Calculated properties

At the PBEsol level, Ag<sub>Au</sub><sup>0</sup> (site 3 of 3) in AgAu<sub>4</sub>La<sub>2</sub>Ge<sub>3</sub> (P-4m2) (30-site supercell) shows an electronic density of states near the Fermi level (within about 0.4 eV) of 0.443 states/eV per atom.